Q: What does DFT (r2SCAN) give for CdAmTiSbO$_7$ (Imma)?
A: The calculated minimum direct band gap is 0.70 eV and the calculated E$_g$^SOC is 0.50 eV.

Q: What does hybrid DFT (HSE06) give for Na2TlSbBr6 (R3)?
A: The calculated minimum direct band gap is 3.30 eV, the calculated E$_g$^SOC is 2.84 eV and the calculated lowest direct bandgap including spin-orbit interaction is 2.86 eV.

Q: What does DFT (r2SCAN) give for NbMn4Zn (F-43m)?
A: The volume-normalized absorption cross section of a small nanosphere in water (400–700 nm) is 12 μm²/μm³ and the volume-normalized absorption cross section of a small nanosphere in water (700–1350 nm) is 2.9 μm²/μm³.

Q: What does DFT (r2SCAN) give for Sc$_3$WC$_3$ (Cmcm)?
A: The principal component of the electric field gradient at the tungsten site is -67.2 ×10²¹ V/m² and the η of the EFG at W is 0.74.

Task: estimate the r2SCAN+rVV10 result for KTcBr$_5$ (P$\bar{1}$).
Answer: electron effective mass for density of states calculations 3.3 m0, 300 K effective density of conduction-band states N$_C$ 1.5e+20 cm⁻³, energy of the next same-spin conduction band above the lowest conduction band 0.03 eV, hole mass 2.9 m0, density of states effective mass of holes 3.9 m0 and hole effective density of states (Nv) at 300 K 1.9e+20 cm⁻³

Task: estimate the r2SCAN+U result for Ga$_2$VMoO$_6$ (C2/c).
Answer: effective electron mass in the b direction 13 m0, conduction-band effective mass at 28° from the normal to the (001) plane 27 m0 and effective mass of electrons at an angle of 7° to [10$\bar{1}$] 34 m0

Task: estimate the DFT (r2SCAN) result for Ta5W4Ir (P4/mmm).
Answer: mean Bader effective charge Q$_B$ of Ta 0.87 e, mean Bader effective charge Q$_B$ of W -0.69 e and mean Bader effective charge Q$_B$ of Ir -1.57 e

Task: estimate the DFT (r2SCAN) result for NiPd$_6$Sb$_2$ (R$\bar{3}$m).
Answer: net magnetic moment μ 0.00 Bohr magnetons per atom